Within v2-sregTM, cubic titanium orthosilicate (TiSiO4) (space group F-43m) is found to have an average electron effective mass of 3.49 mₑ. LiSeSbS (space group Pm) (on the lattice of LiSeAsS) was studied in vdW-DF2 (remark: without LO-TO splitting), where its maximum zone-center phonon frequency (no LO-TO splitting) equals 323 cm⁻¹.